Computed values

According to GGA-PBE, CdZnSe2 (P-4m2) has a relative energy E_rel (reference: Pmc21 structure) of 1.24 meV per atom.